According to MS-B86bl, the (110) surface of CdZnS2 in Pmn21 (13.7 Å film) has an electron affinity of 3.77 eV.
According to HISS, a sheet of In8Te2Se3S3 in Cm (1 layer) (remark: doubtful) has an electron affinity of 3.94 eV.